Calculations on rhombohedral NaSe₂V [R3̄m, No. 166] with r2SCAN+rVV10 yield a theoretical energy gap of 0.00 eV.
Calculations on Ta3C2N [R3m] with r2SCAN yield a formation energy of -0.84 eV/atom.
Calculations on RbLiLu2O4 [R3m] with r2SCAN yield a magnetic moment per atom of 0.00 μB per atom.
With HSE06, we obtain for tetragonal AgSeTl [P4/nmm, No. 129] a theoretical minimum direct band gap of 1.31 eV.
With r2SCAN, we obtain for monoclinic CrMnS₃V [Cc, No. 9] a maximum atomic magnetic moment μ_max of 4.19 μ_B, a μ_0M of 0.00 T and a lowest energy among non-FM spin configurations, referenced to FM of -177.9 meV per magnetic atom.
With r2SCANh, we obtain for orthorhombic Al₂Lu₂O₇Sr [Cmcm, No. 63] a formation energy of -3.55 eV/atom.
Calculations on tetragonal BaNiO₂ [I4̄2d, No. 122] with r2SCAN+U yield a transport spin polarization for the optimal current direction of 0.0 %, a maximum altermagnetic spin splitting of 0.00 eV, an avg. altermagnetic splitting ΔE_avg of 0.000 eV and an energy gain of the most stable altermagnetic configuration over the lowest non-altermagnetic one of 0.0 meV per magnetic atom.
With r2SCAN+rVV10, we obtain for cubic GaLi₂Pt [F4̄3m, No. 216] a formation energy of -0.67 eV/atom.
With r2SCAN+rVV10, we obtain for orthorhombic CuS₃TlZr [Cmcm, No. 63] a V/N of 21.1 A^3/atom.
With r2SCAN+U, we obtain for monoclinic BeFeNaO₃ [Cc, No. 9] a magnetic moment per atom of 0.00 μB per atom.
Calculations on FeScNb2O8 [P2/c] with r2SCAN+U yield a formation energy of -2.97 eV/atom.
Calculations on monoclinic potassium tellurate(IV) [Cm, No. 8] with HSE06 yield a magnetic moment per atom of 0.00 μB per atom.